Computed values

[r²SCAN] Cu substituting for Si at the (110) twin boundary in MnP-type NiSi, substituting for Si 3.3 Å from the boundary plane, one solute atom per 0.68 nm² (remark: not checked against measurements): segregation energy from a substitutional site in bulk NiSi (negative if bound) = -0.05 eV